DFT results

According to RPBE//rev-vdW-DF2, the reaction AlCl3F* → AlCl3* + F* on Al-terminated Al3Ta(110) precovered with 8.6 F per nm² (1.4 nm² cell) (remark: the surface itself rearranges; only an estimate, as no saddle converged; it binds differently on the clean surface) has a difference in gas-referenced transition-state energy between the covered and clean surfaces (covered − clean) of 1.94 eV. According to DFT-r2SCAN, As-site S in zinc-blende GaAs (charge-state-specific ground-state geometry) has a relaxation volume for q = +1, E_F at the VBM of -1.7 Å3, a relaxation volume for q = +1, E_F at the CBM of 16.1 Å3, a dΔE_f/dε for (001) in-plane biaxial strain (positive in tension), q = +1, ε_F = 0 at the VBM of 9 meV/% and a ∂E_form/∂ε for [110] uniaxial loading with free lateral relaxation, tensile strain positive, charge +1, Fermi energy at the VBM of 4 meV/%. At the HSE06 on r2SCAN geometries level, an O atom (bonded to 1 In and 2 Ga; 2.75 Å from the defect) at an O vacancy holding one H (charge +1; as H on metal; the missing O was bonded to 3 Ga; nearest metals Ga at 1.8 Å, Ga at 2.0 Å, Ga at 2.5 Å, Ga at 3.4 Å and In at 3.6 Å) in amorphous In-Ga-Zn oxide (In:Ga:Zn = 1:4:1) (remark: such values missed their lab check; a learned potential made the glass) shows a ¹⁷O QCC (C_Q) of 5.82 MHz. At the optB88-vdW on rev-vdW-DF2 geometries level, an ordered monolayer of the phosphonic acid C11H25O3P (R-PO(OH)2 → RPO3H* + ½ H2, R = undecyl) on pristine (111) facet of Ir (remark: not checked against measurements; a thicker slab probably binds a little more strongly; a small difference, which magnifies errors) shows a differential reaction energy per molecule from 3.93 to 4.49 molecules/nm² (negative = favorable) of -2.7 eV and a differential reaction energy per molecule from 4.49 to 5.24 molecules/nm² (negative = favorable) of -1.8 eV. At the DFT-PBEsol level, the band of the symmetric Mo-C stretch of CH2 bonded to two Mo and O (mixed with the skeletal bend at O bonded to C and two Mo; skeletal bend at Mo bonded to C and 10 Mo; one mode per cell) at the reacting site after the step OMe* → H2C=O* + H* (earlier: OMe is adsorbed alone) on bare Mo(110) (1.1 nm² cell) (remark: such values missed their lab check in r2SCAN+rVV10; the product may have lower forms) shows a vibrational frequency in the harmonic approximation of 439 1/cm. According to r2SCAN+rVV10//rev-vdW-DF2, H adatom on Rh(111) precovered with 9.9 H atoms per nm² (supercell area of 1.01 nm²) (remark: the same calculation in rev-vdW-DF2 missed its lab check on clean surfaces; the slab's lower magnetic state isn't used) has a formation energy referenced to gas-phase H2 of -0.60 eV and a change in adsorbate binding energy from the clean surface (positive = weakened, negative = strengthened) of 0.04 eV. According to optB88-vdW//rev-vdW-DF2, Cu(dmap)2(ads) → Cu(CH3N(CH3)CH2CH(CH2)O)(dmap)(ads) + H(ads) on θ-CuAl2(001) with Al termination and 5.5 C2H5/nm² preadsorbed (1.83 nm² cell, dmap: 1-dimethylamino-2-propoxide) (remark: the same calculation in rev-vdW-DF2 missed its lab check on clean surfaces' barriers; the surface itself rearranges; the layer rearranges into a higher form than its reference, and a lower one may exist) has an E_a,app (from the gas-phase reactant) of 0.23 eV and a difference in gas-referenced transition-state energy between the covered and clean surfaces (covered − clean) of 3.40 eV. According to transition-state theory on PBEsol, the isolated Ru adatom on Zn(0001) at an A step (square microfacet) (remark: the same calculation in r2SCAN+rVV10 missed its lab check on barriers; the adatom is metastable, as it's lower once it enters or rearranges the surface; the adatom is partly embedded, or the surface buckles under it; probably depends on the cell's size; the prefactor is assumed, and may be tenfold off) has a per-path rate constant for hopping along the foot of the step at 25 °C of 72 s⁻¹, a per-path rate constant for hopping along the foot of the step at 100 °C of 14000 s⁻¹, a per-path rate constant for hopping along the foot of the step at 250 °C of 6.4e+06 s⁻¹ and a per-path rate constant for hopping along the foot of the step at 400 °C of 2e+08 s⁻¹. According to r2SCAN+rVV10, the band of the symmetric C-H stretch of CH3 bonded to N (2 modes per cell) at the reacting site before the step O-Hf(C5H5)(NMe2)(OH)* + H2O → O-Hf(C5H5)(OH)2* + HNMe2 (earlier: HfCp(NMe2)3 binds at O-H and loses NMe2 as HNMe2, then H2O replaces the grafted group's NMe2 with OH, releasing HNMe2) on alpha-cristobalite SiO2 (101) surface carrying 4.9 × 10¹⁴ single silanols/cm² (1.6 nm² surface cell) (remark: such values missed their lab check in r2SCAN+rVV10) has a harmonic frequency ω of the band's lowest-frequency mode of 2943 1/cm and a harmonic wavenumber of the highest mode in the band of 2949 1/cm. According to rev-vdW-DF2//r2SCAN+rVV10, the etch reaction 1/2 Al2O3(s) + 3 CH3SH(g) → Al(SCH3)3(g) + 1.5 H2O(g) of Al2O3 in its bulk form (R-3c) (remark: only r2SCAN+rVV10 has a lab check's verdict) has an energy of the overall reaction per atom removed of 2.87 eV. According to RPBE on r2SCAN geometries, Os dissolved in IrO2 (P42/mnm, tetragonal) (rich limits from the elemental reference phases or the onset of spontaneous vacancy formation, neglecting secondary compound phases) (remark: not checked against measurements; this route is in doubt) has an activation energy for interstitial diffusion at equilibrium under Ir-rich conditions, referenced to the most stable site of 6.59 eV and an activation energy for interstitial diffusion at equilibrium under O-rich conditions, referenced to the most stable site of 8.42 eV. According to r2SCAN+rVV10, one Ne atom in non-crystalline Al2SiO5 (static, min.-energy site, 1 cell, d(center–nearest atom) = 2.49 Å in pristine glass, min. contact d(Ne···O) = 2.69 Å) (remark: a learned potential made the glass; bonds of the glass change; counted from a lower form of the glass) has a neon partial charge from Bader analysis of -0.03 e, a maximum atomic displacement of the glass of 0.66 Å and a glass-network distortion energy ΔE_dist of 0.03 eV. According to RPBE//rev-vdW-DF2, the reaction Me-amd* → CH3NC(CH3)NCH2* + H* on Al/Cu-terminated η2-CuAl(001) (axes b < c < a) (Me-amd: N,N'-dimethylacetamidinate) has a barrier height from the adsorbed reactant to the transition state of 1.86 eV. According to DD-r2SCAN, Al-site Cr in B3 AlAs (charge-state-specific ground-state geometry) (remark: not checked against measurements) has a relaxation volume for q = -1, E_F at the VBM of 4.8 Å3, a relaxation volume for q = -1, E_F at the CBM of 7.7 Å3, a (dE_f/dε_∥)_min over orientations, (001) biaxial strain, tension positive, q = -1, E_F = E_VBM of -80 meV/%, a max. slope of formation energy vs. (001) biaxial tensile strain across orientational variants of the defect, q = -1, E_F = VBM of 4 meV/%, a lowest slope of formation energy vs. tensile strain among defect orientations, uniaxial stress along [110], charge -1, Fermi level at the valence band maximum of -40 meV/% and a max. dE_f/dε over orientations (uniaxial stress ∥ [110], tensile ε > 0, q = -1, E_F = E_VBM) of 2 meV/%. According to r2SCAN+rVV10, the reaction Ge-Se + H2 → Ge-H + H-Se of one molecule with one Ge-Se bond in amorphous GeSe2 (at one 2.36 Å bond picked as typical, with the attacked Ge bonded to 4 Se, and the leaving Se to 2 Ge at an angle of 102° to the bond, with the molecule beside it, before it reacts) (remark: a learned potential made the glass) has an atoms-in-molecules (AIM) charge on the Ge undergoing attack of 0.96 e, an AIM charge on the departing selenium atom of -0.47 e, a Bader charge on the attacking H atom of the molecule of -0.03 e and a transferred-H Bader charge of -0.01 e. At the RPBE at r2SCAN's lattice level, the complex formed by C-site S and a C vacancy in 4H-SiC (P63mc, hexagonal) (4H polytype, charge +1, Cs symmetry, atom: the defect's S, with 4 Si as neighbours) shows an Einstein frequency along the stiffest axis (all other atoms fixed) of 412 1/cm.